Task: estimate the PBEsol result for tetragonal Ta₂NbRu₃ (P4/mmm) ([100]–[001] shear strain: +0.75%).
Answer: mean distance to the nearest neighbour 2.679 Å, shortest distance from Ru to its first shell of neighbours 2.632 Å and longest distance from Ru to its first shell of neighbours 3.207 Å

Task: estimate the PBE result for GaIn5N6 (P3m1) (+3% biaxial strain in the (11-20) plane, other dimensions held).
Answer: mean distance to the nearest neighbour 2.163 Å, shortest distance from In to its first shell of neighbours 2.198 Å and longest distance from In to its first shell of neighbours 2.260 Å

Q: What does r2SCAN give for K2SbNbO6 (Pm) (+3% shear strain between [100] and [010])?
A: The mean distance to the nearest neighbour is 2.110 Å, the shortest distance from Sb to its first shell of neighbours is 1.977 Å and the longest distance from Sb to its first shell of neighbours is 2.004 Å.

Q: What does PBEsol give for orthorhombic W₂MoO₉ (Cmmm) ((100) plane strained biaxially by +3%, remaining dimensions unchanged)?
A: The mean distance to the nearest neighbour is 1.925 Å, the shortest distance from O to its first shell of neighbours is 1.899 Å and the longest distance from O to its first shell of neighbours is 1.953 Å.

Q: What does PBE give for hexagonal ZrFe₆Ge₆ (P6/mmm) ([1-100]–[11-20] shear strain: +3%)?
A: The mean distance to the nearest neighbour is 2.521 Å, the shortest distance from Ge to its first shell of neighbours is 2.481 Å and the longest distance from Ge to its first shell of neighbours is 2.771 Å.

Task: estimate the PBEsol result for monoclinic SnGeSe₂ (Pm) ([001]–[010] shear strain: +3.6%).
Answer: mean distance to the nearest neighbour 2.690 Å, shortest distance from Se to its first shell of neighbours 2.617 Å and longest distance from Se to its first shell of neighbours 3.251 Å

Q: What does PBE give for rhombohedral CdZn₄S₄Se (R3m) ([1-100]–[0001] shear strain: +4.5%)?
A: The mean distance to the nearest neighbour is 2.395 Å, the shortest distance from Zn to its first shell of neighbours is 2.358 Å and the longest distance from Zn to its first shell of neighbours is 2.475 Å.

Q: What does PBE give for cubic perovskite strontium titanium trioxide (same cell size and shape as BaTiO₃)?
A: The mean distance to the nearest neighbour is 2.184 Å and the mean distance from the Sr site to its 12 nearest neighbours is 2.852 Å.

Q: What does PBE+D3(BJ) give for monoclinic Bi₂Sb₂Se₃Te₃ (Pm) ([100]–[010] shear strain: +4.5%)?
A: The mean distance to the nearest neighbour is 2.933 Å, the shortest distance from Te to its first shell of neighbours is 2.962 Å and the longest distance from Te to its first shell of neighbours is 3.235 Å.

Task: estimate the PBE result for BaCaSn2O6 (P4/mmm) (on the lattice of BaPbSn2O6).
Answer: mean distance to the nearest neighbour 2.235 Å and mean distance from the Ca site to its 12 nearest neighbours 2.894 Å

Task: estimate the LDA result for tetragonal PtCu₃As₂ (P-4m2) ([001]–[110] shear strain: +1.5%).
Answer: mean distance to the nearest neighbour 2.434 Å, shortest distance from Cu to its first shell of neighbours 2.363 Å and longest distance from Cu to its first shell of neighbours 2.712 Å

Task: estimate the PBE+D3(BJ) result for orthorhombic GeF₂ (germanium(II) fluoride) (Pnma) ((001) plane strained biaxially by +1.5%, remaining dimensions unchanged).
Answer: mean distance to the nearest neighbour 1.898 Å, shortest distance from Ge to its first shell of neighbours 1.849 Å and longest distance from Ge to its first shell of neighbours 1.996 Å

Task: estimate the PBEsol result for Mo6PtAl (Pm-3) (+2% uniaxial strain along [001], other dimensions held).
Answer: mean distance to the nearest neighbour 2.526 Å, shortest distance from Mo to its first shell of neighbours 2.424 Å and longest distance from Mo to its first shell of neighbours 3.070 Å

Q: What does PBEsol give for orthorhombic PbGeZrTiO₆ (Pmm2) (same cell size and shape as SnPbZrTiO₆)?
A: The mean distance to the nearest neighbour is 1.993 Å and the mean distance from the Ge site to its 4 nearest neighbours is 2.193 Å.

Task: estimate the PBE result for Li2TiF6 (P42/mnm) (on the lattice of Li2MnF6).
Answer: mean distance to the nearest neighbour 1.913 Å and mean distance from the Ti site to its 6 nearest neighbours 1.885 Å

Q: What does PBEsol give for rhombohedral NaTaN₂ (R-3m) ((0001) plane strained biaxially by +4.5%, remaining dimensions unchanged)?
A: The mean distance to the nearest neighbour is 2.257 Å, the shortest distance from Ta to its first shell of neighbours is 2.147 Å and the longest distance from Ta to its first shell of neighbours is 2.147 Å.

Task: estimate the PBEsol result for LaScIn6 (P4/mmm) (+3.6% biaxial strain in the (001) plane, other dimensions held).
Answer: mean distance to the nearest neighbour 3.248 Å, shortest distance from In to its first shell of neighbours 3.208 Å and longest distance from In to its first shell of neighbours 3.388 Å

Task: estimate the PBE result for orthorhombic Ta₂O₅ (ditantalum pentoxide) (Pmm2) ((100) plane strained biaxially by +3%, remaining dimensions unchanged).
Answer: mean distance to the nearest neighbour 1.945 Å, shortest distance from O to its first shell of neighbours 1.905 Å and longest distance from O to its first shell of neighbours 2.430 Å

Task: estimate the PBEsol result for HfNbP2 (P-6m2) (+1.5% uniaxial strain along [1-100], other dimensions held).
Answer: mean distance to the nearest neighbour 2.525 Å, shortest distance from P to its first shell of neighbours 2.469 Å and longest distance from P to its first shell of neighbours 2.672 Å

Q: What does PBEsol give for orthorhombic Cu₂FeSnS₄ (copper iron tin sulphide) (Fmm2) ([010]–[100] shear strain: +1.12%)?
A: The mean distance to the nearest neighbour is 2.276 Å, the shortest distance from Sn to its first shell of neighbours is 2.484 Å and the longest distance from Sn to its first shell of neighbours is 2.486 Å.

Q: What does PBEsol give for Co2Pd (P4/mmm) (on the lattice of Co2Cu)?
A: The mean distance to the nearest neighbour is 2.340 Å and the mean distance from the Pd site to its 10 nearest neighbours is 2.369 Å.

Task: estimate the r2SCAN result for orthorhombic In₂GaAlSb₄ (Pmm2) (uniaxially strained by +3% along [010], zero transverse strain).
Answer: mean distance to the nearest neighbour 2.743 Å, shortest distance from Al to its first shell of neighbours 2.707 Å and longest distance from Al to its first shell of neighbours 2.743 Å

Q: What does PBE+D3(BJ) give for WMoS2Se2 (Pm) (-1.5% biaxial strain in the (001) plane, other dimensions held)?
A: The mean distance to the nearest neighbour is 2.434 Å, the shortest distance from Mo to its first shell of neighbours is 2.391 Å and the longest distance from Mo to its first shell of neighbours is 2.521 Å.

Task: estimate the PBE result for tetragonal Ba₂Pd₄PSb₃ (P4mm) (same cell size and shape as Ba₂Pd₄PAs₃).
Answer: mean distance to the nearest neighbour 2.765 Å and mean distance from the Sb site to its 5 nearest neighbours 2.722 Å